Computed values

[r2SCAN+rVV10] wurtzite Al₀.₆₇Sc₀.₃₃N(0001) thin-film capacitor with its top and bottom W(110) electrodes shorted together, 8 cation planes thick, ordered alloy with zigzag chains of the rarer cation, bcc W strained to fit the film, abrupt single-domain model, with 1 N added for each outermost cation at its top interface, polarized away from the top interface, at the interface that the polarization points away from (remark: not checked against measurements; an electrode reconstructed): areal density of contacts from the film's N to the electrode's W = 43.4 per nm², shortest length of contacts from the film's N to the electrode's W = 1.85 Å, mean length of contacts from the film's N to the electrode's W = 2.04 Å, areal density of contacts from the film's Sc to the electrode's W = 6.0 per nm², shortest length of contacts from the film's Sc to the electrode's W = 3.07 Å, mean length of contacts from the film's Sc to the electrode's W = 3.28 Å
[r2SCAN+rVV10] (001)-oriented polar orthorhombic ZrO₂ (space group Pca2_1) between short-circuited (110)-oriented tungsten electrodes, 8 cation planes thick, bcc W strained to fit the film, abrupt single-domain model, polarization counted from cubic fluorite, with 1/2 N added for each outermost cation at its top interface, polarized toward the top interface, at the interface that the polarization points toward (remark: not checked against measurements; the film reconstructed here): areal density of contacts from the film's N to the electrode's W = 11.3 per nm², shortest length of contacts from the film's N to the electrode's W = 2.00 Å, mean length of contacts from the film's N to the electrode's W = 2.11 Å, areal density of contacts from the film's O to the electrode's W = 10.0 per nm², shortest length of contacts from the film's O to the electrode's W = 2.04 Å, mean length of contacts from the film's O to the electrode's W = 2.16 Å